Relaxed structures from a DFT study of InCp adsorbed on hydroxylated wurtzite ZnO(0001), with 5.6 bridging OH per nm²

They can include metastable forms and reference structures, such as a clean host or a free molecule. Learned potentials proposed many of the starting structures, and made any amorphous part.

A slab (C5H17InO54Zn48), relaxed in r2SCAN+rVV10 with the first 54 atoms held:
125
Lattice="11.174 0 0 -5.587 9.677 0 0 0 33" pbc="T T F"
H 0.863 1.576 5
H 6.45 1.576 5
H 0.863 4.802 5
H 6.45 4.801 5
H 0.863 8.027 5
H 6.45 8.027 5
O 0.86 1.577 5.964
O 6.447 1.577 5.964
O 3.672 3.197 5.997
O 9.259 3.197 5.997
O 0.86 4.803 5.964
O 6.447 4.803 5.964
O -1.915 6.423 5.997
O 3.672 6.423 5.997
O 0.86 8.028 5.964
O 6.447 8.029 5.964
O -1.915 9.648 5.997
O 3.672 9.649 5.997
Zn 4.475 1.585 6.592
Zn 10.062 1.585 6.592
Zn 1.898 3.19 6.626
Zn 7.486 3.19 6.626
Zn -1.112 4.81 6.592
Zn 4.475 4.81 6.592
Zn -3.688 6.416 6.626
Zn 1.899 6.416 6.626
Zn -1.112 8.036 6.592
Zn 4.475 8.036 6.592
Zn -3.688 9.642 6.626
Zn 1.898 9.642 6.626
O 4.606 1.587 8.586
O 10.193 1.587 8.586
O 1.752 3.179 8.559
O 7.339 3.179 8.559
O -0.981 4.812 8.586
O 4.606 4.812 8.586
O 1.752 6.405 8.559
O 7.339 6.405 8.559
O -0.981 8.038 8.586
O 4.606 8.038 8.586
O -3.836 9.63 8.559
O 1.752 9.63 8.559
Zn 3.638 3.2 9.166
Zn 9.225 3.2 9.166
Zn -1.949 6.425 9.166
Zn 3.638 6.425 9.166
Zn -1.949 9.651 9.166
Zn 3.638 9.651 9.166
Zn 0.864 1.565 9.272
Zn 6.451 1.565 9.272
Zn 0.864 4.791 9.272
Zn 6.451 4.79 9.272
Zn 0.864 8.016 9.272
Zn 6.451 8.016 9.272
O 3.62 3.157 11.133
O 9.207 3.222 11.129
O 3.583 6.405 11.139
O -1.988 6.454 11.136
O -1.985 9.612 11.133
O 3.59 9.66 11.132
O 0.878 1.562 11.214
O 6.474 1.602 11.239
O 0.899 4.779 11.241
O 6.458 4.812 11.213
O 6.432 8.031 11.21
O 0.892 8.025 11.257
Zn 4.558 1.534 11.722
Zn 10.149 1.592 11.699
Zn -1.023 4.847 11.697
Zn 4.555 4.792 11.697
Zn 4.536 8.033 11.704
Zn -1.019 8.037 11.804
Zn 1.811 3.145 11.907
Zn 7.398 3.23 11.901
Zn 1.785 6.397 11.946
Zn 7.358 6.433 11.902
Zn -3.804 9.621 11.915
Zn 1.788 9.662 11.926
O 10.12 1.635 13.63
O 4.515 4.744 13.63
O -1.007 4.924 13.636
O 4.439 8.032 13.635
O 4.568 1.44 13.668
O -0.963 8.036 13.755
O 1.864 3.071 13.909
O 7.456 3.312 13.901
O 7.303 6.451 13.863
O -3.841 9.602 13.874
O 7.382 0.076 13.952
O 1.784 6.324 14.002
Zn 9.304 0.015 14.35
Zn 3.767 3.094 14.331
Zn -1.813 3.282 14.319
Zn 3.723 6.373 14.345
Zn 6.374 1.724 14.393
Zn 0.774 4.655 14.401
Zn -1.986 6.451 14.363
Zn 6.277 4.853 14.546
Zn 0.869 8.045 14.48
Zn 6.228 8.032 14.547
Zn -1.978 9.613 14.489
Zn 0.702 1.521 14.553
O 5.388 3.085 15.66
O -0.216 3.317 15.669
O 5.297 6.392 15.691
O 5.298 9.67 15.686
O -1.64 6.584 16.278
O 0.783 8.31 16.424
H 10.783 0.012 16.641
H 5.297 2.951 16.608
H -0.331 3.51 16.604
H 5.209 6.389 16.648
H 1.006 7.521 16.932
In -1.36 8.653 16.851
H -2.108 6.099 16.97
H -3.757 8.166 19.111
C -2.765 7.739 19.172
C -1.534 8.493 19.177
H -3.151 5.576 19.304
C -2.445 6.396 19.287
C -1.03 6.274 19.402
C -0.47 7.54 19.36
H -0.485 5.345 19.505
H 0.576 7.79 19.463
H -1.468 9.537 19.461

A slab (C5H17InO54Zn48), relaxed in r2SCAN+rVV10 with the first 54 atoms held:
125
Lattice="11.174 0 0 -5.587 9.677 0 0 0 33" pbc="T T F"
H 0.863 1.576 5
H 6.45 1.576 5
H 0.863 4.802 5
H 6.45 4.801 5
H 0.863 8.027 5
H 6.45 8.027 5
O 0.86 1.577 5.964
O 6.447 1.577 5.964
O 3.672 3.197 5.997
O 9.259 3.197 5.997
O 0.86 4.803 5.964
O 6.447 4.803 5.964
O -1.915 6.423 5.997
O 3.672 6.423 5.997
O 0.86 8.028 5.964
O 6.447 8.029 5.964
O -1.915 9.648 5.997
O 3.672 9.649 5.997
Zn 4.475 1.585 6.592
Zn 10.062 1.585 6.592
Zn 1.898 3.19 6.626
Zn 7.486 3.19 6.626
Zn -1.112 4.81 6.592
Zn 4.475 4.81 6.592
Zn -3.688 6.416 6.626
Zn 1.899 6.416 6.626
Zn -1.112 8.036 6.592
Zn 4.475 8.036 6.592
Zn -3.688 9.642 6.626
Zn 1.898 9.642 6.626
O 4.606 1.587 8.586
O 10.193 1.587 8.586
O 1.752 3.179 8.559
O 7.339 3.179 8.559
O -0.981 4.812 8.586
O 4.606 4.812 8.586
O 1.752 6.405 8.559
O 7.339 6.405 8.559
O -0.981 8.038 8.586
O 4.606 8.038 8.586
O -3.836 9.63 8.559
O 1.752 9.63 8.559
Zn 3.638 3.2 9.166
Zn 9.225 3.2 9.166
Zn -1.949 6.425 9.166
Zn 3.638 6.425 9.166
Zn -1.949 9.651 9.166
Zn 3.638 9.651 9.166
Zn 0.864 1.565 9.272
Zn 6.451 1.565 9.272
Zn 0.864 4.791 9.272
Zn 6.451 4.79 9.272
Zn 0.864 8.016 9.272
Zn 6.451 8.016 9.272
O 3.6 3.165 11.139
O 9.196 3.222 11.127
O 3.582 6.405 11.139
O -1.995 6.458 11.127
O -1.97 9.61 11.127
O 3.587 9.669 11.145
O 0.867 1.567 11.231
O 6.481 1.596 11.239
O 0.899 4.777 11.239
O 6.449 4.802 11.214
O 6.415 8.004 11.202
O 0.9 8.027 11.253
Zn 4.563 1.549 11.7
Zn 10.13 1.607 11.718
Zn -1.028 4.848 11.681
Zn 4.549 4.794 11.711
Zn 4.522 8.033 11.713
Zn -1.006 8.023 11.798
Zn -3.803 9.593 11.837
Zn 1.8 3.158 11.929
Zn 7.392 3.227 11.917
Zn 7.359 6.417 11.905
Zn 1.782 6.398 11.951
Zn 1.781 9.656 11.95
O 4.558 1.469 13.637
O 4.499 4.746 13.646
O -1.017 4.944 13.599
O 4.427 8.05 13.648
O 10.113 1.685 13.671
O -0.947 8.029 13.745
O -3.844 9.524 13.796
O 7.442 3.307 13.913
O 7.309 6.434 13.861
O 7.375 0.065 13.994
O 1.815 3.064 13.98
O 1.782 6.329 13.988
Zn -1.975 9.591 14.349
Zn 9.306 0.037 14.362
Zn 0.751 1.427 14.372
Zn 6.348 1.724 14.413
Zn 3.753 3.097 14.354
Zn -1.832 3.341 14.369
Zn 0.739 4.693 14.437
Zn 3.707 6.381 14.361
Zn -1.981 6.471 14.382
Zn 6.223 7.992 14.532
Zn 6.272 4.847 14.562
Zn 0.879 8.034 14.59
O 10.942 0.053 15.668
O 5.359 3.062 15.675
O 5.29 6.401 15.685
O -0.485 3.822 15.85
O -1.713 6.374 16.322
O -1.698 9.544 16.268
H -0.192 3.212 16.534
H -1.313 5.497 16.463
H 10.888 0.051 16.628
H 5.244 2.832 16.603
H 5.223 6.39 16.644
In -0.354 7.994 16.912
H 3.228 0.042 16.952
H -2.764 7.267 19.038
C -2.111 8.12 19.155
C -0.673 8.06 19.201
H 2.082 0.143 19.259
C -2.487 9.449 19.264
C 4.273 0.571 19.419
C -0.211 9.42 19.406
H 6.408 0.036 19.536
H 4.29 1.647 19.524
H -0.119 7.182 19.518
